DFT results

| compound | space group | method | volume per atom [Å3/atom] |
|---|---|---|---|
| ZrTa | P4/nmm | DFT (PBEsol) | 20 |